r²SCAN+U predicts that orthorhombic CrFeO₉PRbTlV (space group No. 62) (remark: the magnetic order is undecided) has a net moment of 0.13 μB/atom.
r2SCAN meta-GGA gives Hf4Zr3N (space group Pm) a net moment of 0.00 μB/atom.
r2SCAN meta-GGA predicts that tetragonal Ge₂N₄Ti (space group No. 122) has a net moment of 0.00 μB/atom.
r²SCAN+rVV10 gives orthorhombic CO₄Ti (space group No. 43) a net moment of 0.00 μB/atom.
r²SCAN+rVV10 predicts that monoclinic AlO₂Sn (space group No. 14) has a net moment of 0.00 μB/atom.
r2SCAN meta-GGA gives orthorhombic CoNi₂Sn₂ (space group No. 62) a net moment of 0.00 μB/atom.
r2SCAN meta-GGA gives Sr2Pd6Cu (space group R-3m) a net moment of 0.00 μB/atom.
r²SCAN+U predicts that tetragonal IrMnO₆Ti (space group No. 102) has a net moment of 0.22 μB/atom.